formula, symmetry, functional, result
chalcopyrite ZnSiSb₂, -, r2SCAN+rVV10 and r2SCAN, strongest infrared line 346 cm-1; strongest infrared line's intensity 82.4 km/mol; total infrared intensity 254 km/mol; highest polar longitudinal frequency 348 cm-1
tetragonal Y₂Pt₂In, P4/mbm, PBEsol with spin–orbit coupling, electron phonon coupling lambda 0.62; three lowest branches share of lambda 19 %; superconducting temperature 1.8 K; superconducting temperature anisotropic 2.0 K; superconducting temperature by McMillan's formula 2.0 K; superconducting temperature by Allen and Dynes formula 2.1 K